Calculated properties

Na3AsS4 in I-43m, Si substituting for As, 1 in 4 | GGA-PBEsol | lattice constant a 6.964 Å | mean distance from the doped site to its 4 nearest neighbours 2.139 Å | change in volume per atom -1.268 %